Simulation summary

Crystal, Symmetry, System, Method, E_vac − E_F [eV]
Pd2GaSn3, Pcca, (021) surface, DFT (r2SCAN), 4.38
Mg2Cu3Be, P63/mmc, (11-22) surface, DFT-PBEsol, 4.11
Pt5Te6, R-3m, (0001) surface, r2SCAN+D4, 4.72
SrY9Ga2S8, P2/m, (101) surface, DFT-PBEsol, 2.45
Lu3Pd4, R-3, (3-2-12) surface, r2SCAN+rVV10, 3.77
Sr5Bi3, P6_3/mcm, (0001) surface, r2SCAN+rVV10, 2.02
K7Na, Fm-3m, (110) surface, DFT (r2SCAN), 2.28
Cs2Au, P63/mmc, (21-30) surface, r2SCAN+rVV10, 1.92
Zr8N9, P6_3/mmc, (0001) surface, DFT (r2SCAN), 5.49
LuTa3Re3Os, R-3m, (10-10) surface, DFT (r2SCAN), 4.15
Sc2NiRu, Fm-3m, (311) surface, DFT (r2SCAN), 3.36
TaIr2AlSb2, I-42d, (102) surface, r2SCAN+rVV10, 4.57
ScMg2, P-3m1, (10-13) surface, DFT (r2SCAN), 3.57
Nb3Ru, Fm-3m, (110) surface, r2SCAN+rVV10, 4.50
FeCo2Si3, P2_12_12_1, (210) surface, DFT (r2SCAN), 4.99
MgIn2, I4/mmm, (102) surface, r2SCAN+rVV10, 3.80
NiCu2Al3, P-3m1, "(11-20) surface, no spin", DFT (r2SCAN), 4.71
UCo2B2, I4/mmm, (103) surface, DFT (r2SCAN), 3.26
Zr7AgGa2, P4/mmm, (115) surface, DFT-PBEsol, 4.11
Nb4WReB4, P4/m, (211) surface, DFT (r2SCAN), 4.16
FeSi, Pnma, (011) surface, DFT (r2SCAN), 4.52
Ti5N4, P-1, (01-3) surface, DFT (r2SCAN), 2.96
Au5Bi2Sb4, C2/c, (111) surface, r2SCAN+D4, 4.40
HfZr2, Cmcm, (311) surface, DFT (r2SCAN), 3.83